1. orthorhombic LaTeO3Cl in Pnma: r2SCAN mean atoms-in-molecules (AIM) charge on La 2.25 e, mean atoms-in-molecules (AIM) charge on Te 2.36 e, mean atoms-in-molecules (AIM) charge on Cl -0.78 e, mean atoms-in-molecules (AIM) charge on O -1.28 e
2. tetragonal ZnRh2Fe in P4/mmm: r2SCAN mean atoms-in-molecules (AIM) charge on Fe 0.73 e, mean atoms-in-molecules (AIM) charge on Rh -0.58 e, mean atoms-in-molecules (AIM) charge on Zn 0.43 e
3. rhombohedral In2C3N6 in R-3c: r2SCAN mean atoms-in-molecules (AIM) charge on In 1.92 e, mean atoms-in-molecules (AIM) charge on C 1.83 e, mean atoms-in-molecules (AIM) charge on N -1.56 e
4. tetragonal Mo2ScY in P4mm: r2SCAN mean atoms-in-molecules (AIM) charge on Y 1.01 e, mean atoms-in-molecules (AIM) charge on Sc 1.08 e, mean atoms-in-molecules (AIM) charge on Mo -1.04 e